Simulation summary

| Formula | Symmetry | Method | Remark | ΔE_mix vs. P4/mmm Cs2RhBr5 and P4/mmm Cs2IrBr5 [meV/atom] |
|---|---|---|---|---|
| Cs4IrRhBr10 | I4/mmm, tetragonal | r²SCAN | doubtful: it includes the strain energy of another functional's geometry | -3.711 |